* C16H48Si8 (P-1): r²SCAN+rVV10 hole effective mass at 19° from the normal to the ab plane 6.8 m₀, hole band mass in a direction inclined at 10° to [100] 13 m₀, hole mass 25° off [1−1−1] 46 m₀
* monoclinic Ge5F12 (P21/c, #14): r²SCAN+rVV10 hole mass 12° off [10−1] 2.4 m₀, hole mass 17° off [101] 4.0 m₀, hole mass along the b-axis 24 m₀
* Rb3Hg2F7 (I4/mmm): DFT (r2SCAN) in-plane (ab) hole effective mass 1.0 m₀
* orthorhombic NiCoF4 (Cmmm, #65): r²SCAN+U mh* along c 7.4 m₀, hole mass along the b-axis 17 m₀, hole effective mass along the a axis 41 m₀
* tetragonal Ce2ThO6 (I4/mmm, #139): DFT (r2SCAN) in-plane (ab) hole effective mass 1.4 m₀, mh* along c 4.9 m₀
* Na3VO2(HIO6)·5H2O (P-1): r²SCAN+rVV10 hole mass 14° off [11−1] 23 m₀
* trigonal Cs2Ce2TeS3 (P3m1, #156): r²SCAN+rVV10 in-plane (ab) hole effective mass 27 m₀
* triclinic C4H20MnN4O18V6 (P-1, #2): r²SCAN+U+rVV10 hole mass 7° off [10−1] 5.8 m₀, hole mass 13° off [101] 42 m₀
* monoclinic BiGa2AlSe6 (C2/c, #15): r²SCAN+rVV10 hole band mass in a direction inclined at 4° to [001] 0.67 m₀, hole mass along the b-axis 2.3 m₀, valence-band hole effective mass at an angle of 4° to the reciprocal axis a* 5.2 m₀
* tetragonal Cs2NiH4 (I4/mmm, #139): DFT (r2SCAN) in-plane (ab) hole effective mass 8.1 m₀
* rhombohedral Ba4N2ICl (R-3m, #166): r²SCAN+rVV10 in-plane (ab) hole effective mass 1.8 m₀, mh* along c 3.8 m₀
* orthorhombic Na4Au2BiP (Amm2, #38): DFT (r2SCAN) hole effective mass along the a axis 0.14 m₀, mh* along c 1.4 m₀, hole mass along the b-axis 1.6 m₀
* monoclinic C9H13NO4 (P21, #4): r²SCAN+rVV10 hole mass along the b-axis 14 m₀, hole effective mass along the a axis 18 m₀
* high-pressure clinoenstatite (magnesium metasilicate) (C2/c, #15): DFT (r2SCAN) hole band mass in a direction inclined at 27° to [100] 1.1 m₀, hole mass along the b-axis 7.2 m₀, hole effective mass at 27° from the normal to the ab plane 19 m₀
* C15H13N3O3 (P-1): r²SCAN+rVV10 effective hole mass along a direction 2 degrees from the crystallographic b axis 3.4 m₀
* monoclinic Na3Tm2SbTe6 (C2/m, #12): r²SCAN+rVV10 hole band mass in a direction inclined at 5° to [100] 0.55 m₀, hole mass along the b-axis 0.84 m₀, hole effective mass at 5° from the normal to the ab plane 3.1 m₀